Task: estimate the DFT-r2SCAN result for CaAgZnSn2 (I-4m2).
Answer: states at the Fermi level per eV per atom of its element (Ca 3d) 0.17, states at the Fermi level per eV per atom of its element (Ag 4d) 0.049, states at the Fermi level per eV per atom of its element (Zn 3d) 0.006, states at the Fermi level per eV per atom of its element (Sn 5s) 0.027 and states at the Fermi level per eV per atom of its element (Sn 5p) 0.30

Task: estimate the DFT-r2SCAN result for CePaO$_{4}$ (I4$_{1}$/amd).
Answer: states at the Fermi level per eV per atom of its element (Ce 5d) 0.034, states at the Fermi level per eV per atom of its element (Ce 4f) 1.39, states at the Fermi level per eV per atom of its element (Pa 6d) 0.014, states at the Fermi level per eV per atom of its element (Pa 5f) 0.43 and states at the Fermi level per eV per atom of its element (O 2p) 0.009

Task: estimate the DFT-r2SCAN result for Y$_{2}$NiRh$_{3}$Ge$_{4}$ (P$\bar{4}$m2).
Answer: states at the Fermi level per eV per atom of its element (Y 4d) 0.59, states at the Fermi level per eV per atom of its element (Ni 3d) 0.64, states at the Fermi level per eV per atom of its element (Rh 4d) 0.46, states at the Fermi level per eV per atom of its element (Ge 4s) 0.026 and states at the Fermi level per eV per atom of its element (Ge 4p) 0.23

Task: estimate the DFT-r2SCAN result for La$_{2}$MgIn$_{8}$ (P4/mmm).
Answer: states at the Fermi level per eV per atom of its element (La 5d) 0.52, states at the Fermi level per eV per atom of its element (La 4f) 0.12, states at the Fermi level per eV per atom of its element (In 5s) 0.081 and states at the Fermi level per eV per atom of its element (In 5p) 0.31

Q: What does DFT-r2SCAN give for Pd$_{3}$Au$_{2}$ (P2$_{1}$/m)?
A: The states at the Fermi level per eV per atom of its element (Pd 4d) is 1.53 and the states at the Fermi level per eV per atom of its element (Au 5d) is 0.34.

Q: What does DFT-r2SCAN give for Sc2CuGa3 (Pmm2)?
A: The states at the Fermi level per eV per atom of its element (Sc 3d) is 1.12, the states at the Fermi level per eV per atom of its element (Cu 3d) is 0.14, the states at the Fermi level per eV per atom of its element (Ga 4s) is 0.020 and the states at the Fermi level per eV per atom of its element (Ga 4p) is 0.25.

Q: What does r2SCAN+rVV10 give for Y$_{5}$IrTe$_{4}$ (I4/mmm)?
A: The states at the Fermi level per eV per atom of its element (Y 4d) is 0.75, the states at the Fermi level per eV per atom of its element (Ir 5d) is 0.30, the states at the Fermi level per eV per atom of its element (Te 5s) is 0.005 and the states at the Fermi level per eV per atom of its element (Te 5p) is 0.085.

Task: estimate the DFT-r2SCAN result for Ba3SrSn12 (Pmm2).
Answer: states at the Fermi level per eV per atom of its element (Ba 5d) 0.29, states at the Fermi level per eV per atom of its element (Sr 4d) 0.26, states at the Fermi level per eV per atom of its element (Sn 5s) 0.054 and states at the Fermi level per eV per atom of its element (Sn 5p) 0.34